r2SCAN run on BaLaBi [I4/mmm] finished: density of states within about 0.4 eV of the Fermi level = 1.074 states/eV per atom
r2SCAN+SOC run on Ni3In2Se2 [R-3m], Te substituting for Se, 1 in 8 finished: density of states within about 0.4 eV of the Fermi level = 0.481 states/eV per atom
GFN1-xTB (tight binding) run on Ge₃Si [R3̄], As_Si, 1-in-16 replacement finished: density of states within about 0.4 eV of the Fermi level = 0.243 states/eV per atom
r2SCAN+SOC run on Ti₂NbAl₉ [I4/mmm] finished: density of states within about 0.4 eV of the Fermi level = 0.334 states/eV per atom